Calculated properties

β-Ga2O3 in C2/m, Ca on Ga's site, in its lowest form at each charge by HSEsol (remark: not checked against measurements) → relaxation volume at charge +1, Fermi level at the top of the valence band 10.6 Å^3, relaxation volume ΔV_rel of the +1 charge state, Fermi energy at the conduction band edge 17.7 Å^3
silicon-I, complex formed by substitutional Ge and substitutional N, in its lowest form at each charge by r2SCAN → defect relaxation volume for q = 0 -17.2 Å^3, biaxial strain coefficient of the formation energy, (001) plane, tensile strain positive, charge state q = 0 132 meV/%, minimum ∂E_form/∂ε over orientations, uniaxial tension along [110] with lateral relaxation, charge state 0 6 meV/%, strain derivative of the defect formation energy for uniaxial stress along [110] (tensile strain positive), charge state 0, maximum over defect orientations 118 meV/%
β-silicon nitride, Ge in an interstitial position, in the lowest form on its migration path by PBEsol (remark: not checked against measurements) → defect relaxation volume for q = 0 4.5 Å^3
orthorhombic rhodium silicide (RhSi) in Pnma, Rh-on-Si antisite defect by r2SCAN → defect relaxation volume (192-site supercell) 4.3 Å^3, minimum interatomic distance between the defect atom and Si 2.40 Å, off-centre displacement of the Rh defect atom from its site 0.18 Å, Bader charge of the Rh defect atom -0.45 e